substrate-free HfO$_{2}$ film 6 cation layers thick, cut parallel to the (100) plane of the antipolar Pbca crystal, indexed on a 10.0 × 5.2 × 5.0 Å cell, with 1 HF taken up on each face per 26 Å² cell by r2SCAN+rVV10 (remark: not checked against measurements) => interlayer relaxation between cation layers 1 and 2 relative to the bulk (numbered from the surface, averaged over both faces) -0.2 %, interlayer relaxation between cation layers 2 and 3 relative to the bulk (numbered from the surface, averaged over both faces) 0.1 %, interlayer relaxation between cation layers 3 and 4 relative to the bulk (numbered from the surface, averaged over both faces) -0.1 %
one Cl$_{2}$ molecule on unsupported monolayer h-BN containing a four-vacancy cluster (one N site and its three first neighbors) with substitutional O at its 6 edge sites by RPBE-D3(0) on r2SCAN+rVV10 geometries (remark: r2SCAN+rVV10 missed its lab check on the few such cases measured) => energy of the physisorbed state relative to the separated adsorbate and surface -0.203 eV, energy at the minimum within the aperture relative to the separated gas and sheet 1.63 eV
clean TiN(100) versus amorphous Al$_{2}$O$_{3}$ with a surface OH density of 7.2 per nm², initial uptake of bis(ethylbenzene)molybdenum after the inhibitor aniline (100 Pa; a layer with a one-molecule gap in each cell wherever it stays), precursor at 10 Pa by transition-state theory on rev-vdW-DF2//r2SCAN+rVV10 (no better than guessing on published processes) (remark: this method missed its lab check on sticking probabilities; first steps on ideal surfaces, not a film's selectivity; one patch of a glass that a learned potential made; the slab has a lower form; this approach missed its lab check on selectivity; uptake on TiN(100) is rough) => log₁₀ of the uptake selectivity ratio, TiN(100) over Al$_{2}$O$_{3}$, at 150 °C -4.3
first transition state in the aqueous cleavage of the Si-O bond of SiF3-OB(OH)3⁻ (a cluster model of borosilicate glass) by HF, 3 further explicit waters, etchant at 1 mol/L, associative path; at this point: Si-F forms by B3LYP-D4/C-PCM => d(Si–O) for the bond to the leaving group 1.578 Å, absolute value of the imaginary frequency 97 cm⁻¹, length of the partially formed Si-F bond 2.453 Å, attack angle relative to the bond to the leaving group 83 deg
RhSi in Pnma, #62, randomly placed Si atoms on Rh sites, 12.0 per 100 lattice sites, or 24% of the Rh sites by LDA on PBEsol geometries (remark: a cell changed shape, which a film might not allow) => N(E$_{F}$) 0.28 states/(eV atom)
bare W(110), Mo atom (bonded to 6 C) of intact adsorbed Mo(CO)6, coverage 0.88 per nm² by r2SCAN on r2SCAN+rVV10 geometries (remark: at best metastable, as a reacted form is lower) => initial-state Bader charge of Mo (no core hole) 1.33 e, final-state Bader charge of Mo, including the core-hole charge 0.96 e, Bader electrons gained by the adsorbate upon core-hole creation (overestimates the charge transfer) 0.97
amorphous InGaZnO4 (cooled at 270 K/ps), In atom (bonded to 5 O; 3.65 Å from the defect) at an O vacancy (charge 0; the missing O was bonded to 1 In, 1 Ga and 1 Zn; nearest metals Ga at 1.6 Å, In at 2.4 Å, Zn at 2.5 Å, Zn at 2.8 Å and In at 3.0 Å) by LAK on r2SCAN geometries (remark: such values missed their lab check, which had only other elements; a learned potential made the glass; it may ionize in a larger cell; the sign means little, as η is near 1) => ¹¹⁵In quadrupole coupling C_Q (eQV_zz/h) -175 MHz
H2 adsorbed on Mo(110) precovered with 1.7 (Cp) per nm², 1.75 nm² cell by optB88-vdW//rev-vdW-DF2 (remark: the same calculation in rev-vdW-DF2 missed its lab check on clean surfaces; it may split as it lands; the clean surface's cell may differ in width) => change in E$_{ads}$ with respect to the pristine surface (positive = less strongly bound) 0.03 eV
non-crystalline SiO$_{2}$ with 4.1 surface OH groups per square nanometer, reaction Mo(CO)6 → Mo(CO)5* + CO at a full inhibitor layer of (dimethylamino)trimethylsilane (bound by SiMe3(NMe2) + H* → SiC3H9* + C2H7N; 2.8 per nm²), 1.45 nm² cell, gas at 10 Pa by transition-state theory on r2SCAN+rVV10 (remark: not checked against measurements; one patch of a glass that a learned potential made; the slab has a lower form; with estimated vibrations) => Arrhenius activation energy of the surface reaction starting from the adsorbed state at 250 °C 2.11 eV, log₁₀ of the Arrhenius prefactor for the surface reaction starting from the adsorbed state, in s⁻¹, at 250 °C 12.1, log10(k/s⁻¹) from the adsorbed state at 250 °C -8.2, common logarithm of the rate coefficient for the reverse process (per second) at 250 °C 6.3, log10 of the fraction of impinging molecules that react at 250 °C -20.5
the gas-phase reaction Sn(NEt2)4 + HF → SnF(NEt2)3 + HNEt2 by r2SCAN-D4//PBE0-D3(BJ) (remark: not checked against measurements; the reactants first form a complex; the barrier from the reactants' complex may be much higher) => enthalpy of activation, ΔH‡, at T = 298 K for a single step, with separated reactants as the zero of enthalpy -66.1 kJ/mol
TiSi$_{2}$ in Fddd, #70, randomly placed interstitial C atoms, 11.9 per 100 lattice sites by GGA-PBEsol (remark: a cell changed shape, which a film might not allow) => shortest C–C distance 2.93 Å, d$_{min}$(C–Ti) 2.00 Å, d$_{min}$(C–Si) 1.78 Å, shortest Ti–Ti distance 2.90 Å, d$_{min}$(Ti–Si) 2.38 Å, shortest Si–Si distance 2.37 Å
hydroxylated monoclinic ZrO2(-111), with 4.5 bridging OH per nm², reaction O-H* + MoO2Cl2 → O-MoO2Cl* + HCl, 1.33 nm² cell, gas at 10 Pa by transition-state theory on optB88-vdW//r2SCAN+rVV10 (remark: r2SCAN+rVV10 missed its lab check on sticking probabilities; a higher saddle may lie on the way; the saddle covers only part of the step) => common logarithm of the rate coefficient for the reverse process (per second) at 250 °C 5.9, log10 of the fraction of impinging molecules that react at 250 °C 0.0